{"formula": "K2NaGaI4", "sg": "P2/m", "xc": "DFT (LDA)", "formation energy [eV per atom]": -1.4}
{"formula": "La₄Pt₃Zn", "sg": "Pmm2, orthorhombic", "case": "v_La⁰ defect (next to 3 Pt and 4 Zn), periodic cell with 32 atoms", "xc": "hybrid DFT (HSE06)", "density of states within about 0.4 eV of the Fermi level [states/eV per atom]": 0.667}
{"formula": "Y2NbIr3", "sg": "P63/mmc", "case": "Ta substituting for Nb, 1 in 6", "xc": "DFT-PBEsol", "substitution energy [eV]": -0.2}
{"formula": "ScZnGaAl", "sg": "Pmmm, orthorhombic", "case": "Al_Ga⁰ defect, periodic cell with 32 atoms", "xc": "DFT-PBEsol", "density of states within about 0.4 eV of the Fermi level [states/eV per atom]": 0.321}
{"formula": "mercury selenide (HgSe)", "sg": "Pmmn, orthorhombic", "case": "(001) face, thickness t = 12.8 Å", "xc": "DFT (r2SCAN)", "remark": "doubtful: it includes the strain energy of another functional's geometry", "surface energy [J/m²]": 0.3}
{"formula": "Rb₂MnF₅", "sg": "P4/mmm, tetragonal", "case": "Hᵢ⁰ defect, 32-atom host supercell, chemical potentials taken from the elemental phases", "xc": "hybrid DFT (HSE06)", "remark": "doubtful: it includes the strain energy of another functional's geometry", "formation energy [eV]": 0.5}
{"formula": "Co2ZrSi2", "sg": "I4/mmm", "case": "Bi substituting for Zr, 1 in 5", "xc": "DFT-PBEsol", "substitution energy [eV]": 4.5}
{"formula": "Sc₄FeGa", "sg": "C2/c, monoclinic", "xc": "DFT (r2SCAN)", "formation energy [eV per atom]": -0.2}
{"formula": "ordered In₀.₅Al₀.₅P₀.₅Sb₀.₅ (010)", "sg": "Cc, monoclinic", "case": "thickness t = 4.2 Å", "xc": "evGW0@r2SCAN", "calculated band gap [eV]": 3.3}
{"formula": "Nb6O", "sg": "C2/m", "case": "neutral Nb vacancy (site 1 of 2), 28-atom cell, Nb-rich", "xc": "PET-OMat-S (machine-learned potential)", "formation energy [eV]": 2.3}
{"formula": "FeTeO₃F (001)", "sg": "P2₁/c, monoclinic", "case": "thickness t = 6.2 Å", "xc": "r2SCAN+rVV10", "remark": "not the ground state", "electron affinity [eV]": 4.5}
{"formula": "Y₅Ir₄In", "sg": "P4/mmm, tetragonal", "xc": "PET-OMAD-S (machine-learned potential)", "remark": "without LO-TO splitting", "highest zone-center phonon frequency [cm⁻¹]": 218}